With r2SCAN, we obtain for Mg3RuPd2Sn3 (P-62m) a lattice parameter a of 7.569 Å, a lattice constant c of 3.366 Å, a density ρ of 7.388 g/cm^3 and a mean nearest-neighbor separation of 2.777 Å.
Calculations on L12 TiCo3 (Pm-3m, cubic) (+3% biaxial strain parallel to (110), zero out-of-plane strain) with r2SCAN (remark: doubtful) yield a density of states N(E) averaged over approximately E_F ± 0.2 eV of 0.835 states/eV per atom, an average v_F of 2.668 10⁵ m/s, a spin polarisation of the electronic states near the Fermi level of -92.72 %, a maximum local spin moment of 1.377 Bohr magnetons, a strain energy of 26.33 meV/atom and a mean in-plane stress (negative in compression) of 11.86 GPa.